Simulation summary

crystal & symmetry & method & result \\
\hline
Rb$_{2}$HfI$_{2}$Cl$_{4}$ & I4/mmm, tetragonal & r2SCAN+rVV10 & m$_{e}$* (DOS) 5.2 m₀; effective conduction band density of states (300 K) 3e+20 cm^-3; energy distance from the lowest conduction band to the next 0.00 eV; valence-band hole effective mass 1.6 m₀; hole density-of-states effective mass 2.8 m₀; VB effective density of states at 300 K 1.2e+20 cm^-3 \\
ThRb₂F₆ & P-62m, hexagonal & DFT (r2SCAN) & m$_{e}$* (DOS) 2.1 m₀; effective conduction band density of states (300 K) 7.7e+19 cm^-3; energy distance from the lowest conduction band to the next 0.49 eV; valence-band hole effective mass 11 m₀; hole density-of-states effective mass 23 m₀; VB effective density of states at 300 K 2.8e+21 cm^-3 \\
GeO2 & Pna21 & DFT (r2SCAN) & m$_{e}$* (DOS) 0.48 m₀; effective conduction band density of states (300 K) 8.2e+18 cm^-3; energy distance from the lowest conduction band to the next 2.65 eV; valence-band hole effective mass 6.6 m₀; hole density-of-states effective mass 12 m₀; VB effective density of states at 300 K 1.1e+21 cm^-3 \\
ZnCoO(PO4) & P-1 & r2SCAN+U & m$_{e}$* (DOS) 5.5 m₀; effective conduction band density of states (300 K) 3.2e+20 cm^-3; energy difference from the first conduction band to the next with the same spin 0.03 eV; valence-band hole effective mass 4.2 m₀; hole density-of-states effective mass 6.5 m₀; VB effective density of states at 300 K 4.2e+20 cm^-3 \\